Formula  Space group  Theory  Result
Li3MnCuAs2  Pmm2  r2SCAN meta-GGA  electron band mass 1.53 m_e
Ca₂C  C2/m  r2SCAN meta-GGA  cell volume per atom 29.6 Å³ per atom
LiTa(BO3)2  R-3  HSE06, of the electrons alone, at long wavelengths  Δn 0.207; real part of the refractive index 1.823
Mo₂BaAs₂  Cm  r2SCAN+rVV10  largest principal plasma frequency 1.93 eV; ratio of the largest to the intermediate principal plasma frequency 1.8